First-principles data

Within PBEsol on rescaled r²SCAN geometries, cleavage along a (111) plane decorated with B interstitials in CoSi2 (Fm-3m, #225) (C1 fluorite type, B density 2.05 nm⁻² (1/4 planar primitive cells), cell kept neutral, split between atomic planes 1.53 Å apart, Si as the outermost layer on each side) (remark: not checked against measurements; may depend on the slab's thickness) is found to have a change in the relaxed work of separation per B atom (its segregation energy from the crystal to the new surface, negative if it embrittles) of -1.23 eV, a relative change in the relaxed work of separation (from the pure crystal's) of -11.8 % and a relaxed work of separation (both faces together) of 3.02 J/m².